{"compound": "Pt₂Ga₅", "space_group": "No. 166", "method": "HISS+SOC", "atomic volume [Å³ per atom]": 17.8}
{"compound": "CaMn₂C₂", "space_group": "No. 70", "system": "FM ordering", "method": "LDA", "magnetic moment [μB/atom]": 0.28}
{"compound": "TaMoCo₃Ni₃", "space_group": "No. 38", "method": "r²SCAN", "atomic volume [Å³ per atom]": 11.6}
{"compound": "double perovskite NaLa₂TaO₆", "method": "HSE", "calculated direct band gap [eV]": 5.883}